- α-cristobalite SiO2(101) slab terminated by 4.9 single Si–OH groups per nm² of surface, etch step (*O)2SiF2 + CH2F2(g) → (*O)SiF3 + *OCH2F (CH2F2 breaking the Si-O back bond; once the site has reacted with 1 HF), 1.63 nm² slab model: rev-vdW-DF2//r2SCAN+rVV10 (remark: not checked against measurements) ΔE_ads prior to reaction (< 0 when bound) -0.28 eV, energy of reaction (infinitely separated reactants to product) -0.03 eV, energy change on forming the product from the separated reactants at the most favourable site identified -0.21 eV
- chlorine-terminated Si(110) surface, reaction H2(g) + Cl* → H* + HCl(g) (exchange with a surface group; the two bonds swap partners) at a surface Si atom, lateral cell area of 1.25 nm²: ωB97M-V//r2SCAN+rVV10 (remark: not checked against measurements; includes the strain of a crowded layer) adsorption energy of the reactant before it reacts (negative values mean binding) -0.05 eV, reaction energy ΔE, separated reactants → separated products 0.30 eV, E_rxn with the gaseous product still adsorbed, relative to the separated reactants 0.08 eV, energy of desorption of the gaseous product 0.22 eV